- Ca₂Pt₄AgGe₃ in No. 115: DFT (r2SCAN) volume 19.0 A^3/atom
- CoAu₂Zn₅ in No. 139: DFT (r2SCAN) volume 14.3 A^3/atom
- Sc2Pt2Zn in Immm: DFT (r2SCAN) volume 18.0 A^3/atom
- TaRh₂Ir₈ in No. 12: DFT (r2SCAN) volume 14.4 A^3/atom